Computed values

gaseous C2F3Br, name: bromotrifluoroethylene by PBE0-D3(BJ)//ωB97X-D3(BJ) -> first vertical ionization energy 9.71 eV, adiabatic ionization energy 9.29 eV